Calculations on O on N's site in β-Si3N4 (space group P63/m) (2c (on the threefold axis) N site, charge +1) with DFT-r2SCAN yield an on-site force constant of O (softest direction) of 10.3 eV/Å², an on-site force constant of O (intermediate direction) of 21.8 eV/Å² and an on-site force constant of O (stiffest direction) of 21.8 eV/Å².
Calculations on an O dopant on a N site in indium(III) nitride (charge +1) with DFT-r2SCAN yield an on-site force constant of O (softest direction) of 8.2 eV/Å², an on-site force constant of O (intermediate direction) of 8.4 eV/Å² and an on-site force constant of O (stiffest direction) of 8.4 eV/Å².
With DFT-PBEsol, we obtain for an O interstitial in boron nitride (space group F-43m) (charge +1, 1 unpaired electron) (remark: from a small supercell, whose images affect the defect strongly) an on-site force constant of O (softest direction) of 10.3 eV/Å², an on-site force constant of O (intermediate direction) of 35.1 eV/Å² and an on-site force constant of O (stiffest direction) of 74.0 eV/Å².
Calculations on m-zirconium dioxide (threefold O site) with DFT-HSE06 yield an on-site force constant of O (softest direction) of 5.0 eV/Å², an on-site force constant of O (intermediate direction) of 13.0 eV/Å² and an on-site force constant of O (stiffest direction) of 23.8 eV/Å².
With DFT-PBEsol, we obtain for an O dopant on a Sb site in aluminum antimonide (charge -1, O relaxed off the site) an on-site force constant of O (softest direction) of 3.3 eV/Å², an on-site force constant of O (intermediate direction) of 8.1 eV/Å² and an on-site force constant of O (stiffest direction) of 14.1 eV/Å².
With DFT-PBEsol, we obtain for O on C's site in C (space group Fd-3m) (charge -1, 1 unpaired electron) (remark: rough, as its spin state depends on the k-points) an on-site force constant of O (softest direction) of 8.9 eV/Å², an on-site force constant of O (intermediate direction) of 22.6 eV/Å² and an on-site force constant of O (stiffest direction) of 40.6 eV/Å².
With DFT-HSE06, we obtain for an O dopant on a N site in aluminum nitride (charge -1, O relaxed off the site) an on-site force constant of O (softest direction) of 6.6 eV/Å², an on-site force constant of O (intermediate direction) of 18.5 eV/Å² and an on-site force constant of O (stiffest direction) of 29.1 eV/Å².
With DFT-HSE06, we obtain for an O dopant on a P site in indium(III) phosphide (charge +1) an on-site force constant of O (in any direction) of 5.2 eV/Å².
Calculations on an O dopant on a C site in 4H-silicon carbide (space group P6<sub>3</sub>mc) (4H polytype, hexagonal (h) C site, charge +2) with DFT-PBEsol yield an on-site force constant of O (softest direction) of 8.0 eV/Å², an on-site force constant of O (intermediate direction) of 8.1 eV/Å² and an on-site force constant of O (stiffest direction) of 8.1 eV/Å².
With DFT-r2SCAN, we obtain for O on Si's site in diamond cubic Si (space group Fd-3m) (neutral, O relaxed off the site, like an interstitial beside a vacancy) an on-site force constant of O (softest direction) of 2.7 eV/Å², an on-site force constant of O (intermediate direction) of 5.1 eV/Å² and an on-site force constant of O (stiffest direction) of 34.3 eV/Å².
With DFT-r2SCAN, we obtain for an O dopant on an As site in zinc blende boron arsenide (charge +1, O relaxed off the site) an on-site force constant of O (softest direction) of 5.8 eV/Å², an on-site force constant of O (intermediate direction) of 10.5 eV/Å² and an on-site force constant of O (stiffest direction) of 27.5 eV/Å².
Calculations on beta-gallium(III) oxide (space group C2/m) (threefold (two tetrahedral Ga neighbors) O site) with DFT-r2SCAN yield an on-site force constant of O (softest direction) of 5.3 eV/Å², an on-site force constant of O (intermediate direction) of 22.5 eV/Å² and an on-site force constant of O (stiffest direction) of 25.8 eV/Å².
Calculations on monoclinic hafnia (threefold O site) with DFT-r2SCAN yield an on-site force constant of O (softest direction) of 5.1 eV/Å², an on-site force constant of O (intermediate direction) of 15.2 eV/Å² and an on-site force constant of O (stiffest direction) of 26.8 eV/Å².
With DFT-r2SCAN, we obtain for interstitial O in zinc-blende AlP (space group F-43m) (neutral) (remark: rough, as an atom is too loosely held to be harmonic; its structure depends on the supercell's size) an on-site force constant of O (softest direction) of 0.6 eV/Å², an on-site force constant of O (intermediate direction) of 1.4 eV/Å² and an on-site force constant of O (stiffest direction) of 59.5 eV/Å².
With DFT-r2SCAN, we obtain for O on As's site in zinc-blende GaAs (space group F-43m) (charge +1) an on-site force constant of O (softest direction) of 3.8 eV/Å², an on-site force constant of O (intermediate direction) of 9.7 eV/Å² and an on-site force constant of O (stiffest direction) of 9.7 eV/Å².
With DFT-HSE06, we obtain for an O dopant on a P site in zinc blende boron phosphide (charge +1) an on-site force constant of O (softest direction) of 9.6 eV/Å², an on-site force constant of O (intermediate direction) of 14.9 eV/Å² and an on-site force constant of O (stiffest direction) of 14.9 eV/Å².